melt-quenched amorphous InGaZnO₄ (quench rate 270 K/ps), O atom (bonded to 1 In, 1 Ga and 1 Zn; 3.99 Å from the defect) at interstitial H (charge +1; as a hydroxyl; nearest metals Zn at 2.4 Å, Zn at 2.6 Å, In at 2.7 Å, Ga at 3.0 Å and In at 3.0 Å) by r²SCAN (remark: not checked against measurements; a learned potential made the glass; includes a lasting rearrangement of the glass; without the cell's charged background, about 0.2 eV higher per unit of positive charge; with the core hole its sign may differ) → initial-state O 1s binding-energy shift (relative to its element's mean in the defect-free film) 0.20 eV, initial-state O 1s binding-energy shift (relative to the same atom without the defect) 0.23 eV
amorphous Ga2O3, O atom (bonded to 3 Ga; 3.32 Å from the defect) at an O vacancy holding one H (charge +1; as H on metal; the missing O was bonded to 4 Ga; nearest metals Ga at 1.8 Å, Ga at 2.1 Å, Ga at 2.2 Å, Ga at 2.3 Å and Ga at 3.4 Å) by r²SCAN (remark: not checked against measurements; a learned potential made the glass; without the cell's charged background, about 0.2 eV higher per unit of positive charge; with the core hole its sign may differ) → initial-state O 1s binding-energy shift (relative to its element's mean in the defect-free film) -0.02 eV, initial-state O 1s binding-energy shift (relative to the same atom without the defect) 0.26 eV
a-In–Ga–Zn–O with cation ratio In:Ga:Zn = 1:3:2, O atom (of a hydroxyl; neighbours Ga at 1.96 Å (which has 4 O), Zn at 1.99 Å (4 O), Zn at 2.14 Å (4 O); H at 1.017 Å; 1.02 Å from the defect) at interstitial H (charge -1; as a hydroxyl; nearest metals Ga at 2.4 Å, Zn at 2.5 Å, Zn at 2.5 Å, Zn at 2.7 Å and Ga at 2.7 Å) by r²SCAN (remark: not checked against measurements; a learned potential made the glass; metals trap two of the electrons, and in HSE06 such forms are almost never as stable as charge +1; includes a lasting rearrangement of the glass; without the cell's charged background, about 0.2 eV higher per unit of positive charge; with the core hole its sign may differ) → initial-state O 1s binding-energy shift (relative to its element's mean in the defect-free film) 1.23 eV, initial-state O 1s binding-energy shift (relative to the same atom without the defect) 1.73 eV
Ga-Zn-O in the amorphous phase (Ga:Zn at. ratio 2:1), O atom (bonded to 1 Ga and 2 Zn; 2.65 Å from the defect) at interstitial H (charge -1; as H on metal; nearest metals Ga at 1.6 Å, Ga at 2.1 Å, Ga at 2.9 Å, Zn at 3.1 Å and Zn at 3.2 Å) by r²SCAN (remark: not checked against measurements; a learned potential made the glass; usually not the lowest form at this charge; includes a lasting rearrangement of the glass; without the cell's charged background, about 0.2 eV higher per unit of positive charge; with the core hole its sign may differ) → initial-state O 1s binding-energy shift (relative to its element's mean in the defect-free film) -0.74 eV, initial-state O 1s binding-energy shift (relative to the same atom without the defect) -0.30 eV
amorphous In-Ga oxide (In:Ga = 1:1), O atom (bonded to 1 In and 2 Ga; 2.78 Å from the defect) at interstitial H (charge -1; as a hydroxyl; nearest metals Ga at 2.3 Å, In at 2.5 Å, In at 2.8 Å, In at 3.1 Å and In at 3.4 Å) by r²SCAN (remark: not checked against measurements; a learned potential made the glass; metals trap two of the electrons, and in HSE06 such forms are almost never as stable as charge +1; includes a lasting rearrangement of the glass; without the cell's charged background, about 0.2 eV higher per unit of positive charge; with the core hole its sign may differ) → initial-state O 1s binding-energy shift (relative to its element's mean in the defect-free film) 0.35 eV, initial-state O 1s binding-energy shift (relative to the same atom without the defect) 0.46 eV
amorphous In-Ga-Zn oxide (In:Ga:Zn = 3:1:1), O atom (neighbours Ga at 1.92 Å (which has 4 O), Zn at 1.99 Å (4 O), In at 2.15 Å (5 O), In at 2.48 Å (6 O); 2.55 Å from the defect) at an O vacancy (charge 0; the missing O was bonded to 2 In, 1 Ga and 1 Zn; nearest metals In at 1.4 Å, Ga at 1.7 Å, Zn at 2.5 Å, In at 2.5 Å and In at 3.7 Å) by r²SCAN (remark: not checked against measurements; a learned potential made the glass; with the core hole its sign may differ) → initial-state O 1s binding-energy shift (relative to its element's mean in the defect-free film) 0.33 eV, initial-state O 1s binding-energy shift (relative to the same atom without the defect) 0.56 eV
amorphous In-Ga-Zn oxide (In:Ga:Zn = 10:1:1), O atom (bonded to 2 In, 1 Ga and 1 Zn; 3.67 Å from the defect) at interstitial H (charge +1; as a hydroxyl; nearest metals Zn at 2.2 Å, In at 2.6 Å, In at 2.7 Å, In at 2.8 Å and In at 2.9 Å) by r²SCAN (remark: not checked against measurements; a learned potential made the glass; without the cell's charged background, about 0.2 eV higher per unit of positive charge; with the core hole its sign may differ) → initial-state O 1s binding-energy shift (relative to its element's mean in the defect-free film) -0.24 eV, initial-state O 1s binding-energy shift (relative to the same atom without the defect) 0.24 eV
a-In–Ga–Zn–O with cation ratio In:Ga:Zn = 4:2:3, O atom (bonded to 3 In and 1 Zn; 3.49 Å from the defect) at interstitial H (charge +1; as a hydroxyl; nearest metals Zn at 2.4 Å, In at 2.4 Å, In at 2.7 Å, In at 2.8 Å and In at 3.0 Å) by r²SCAN (remark: not checked against measurements; a learned potential made the glass; without the cell's charged background, about 0.2 eV higher per unit of positive charge; with the core hole its sign may differ) → initial-state O 1s binding-energy shift (relative to its element's mean in the defect-free film) -0.11 eV, initial-state O 1s binding-energy shift (relative to the same atom without the defect) 0.25 eV